First-principles data

[r2SCAN] double perovskite Ca₂InNbO₆: compression modulus = 162 GPa